| formula | space group | system | functional | result |
|---|---|---|---|---|
| orthorhombic HfPd$_8$Al$_2$ | No. 71 | - | r2SCAN | average DOS within approximately ±0.4 eV of the Fermi level 0.319 states/eV per atom |
| CrRh2Pt3 | Cm | - | PBEsol | V/N 13.9 Å3/atom |
| monoclinic PbCdSn$_2$Se$_4$ | No. 6 | neutral native Sn interstitial, 32-atom cell | r2SCAN+rVV10 | maximum host-atom displacement Δr$_{max}$ 1.210 Å |
| Fr2KYBr6 | Fm-3m | (110) surface, 8.2 Å film | HSE06 | surface energy γ 0.11 J/m2 |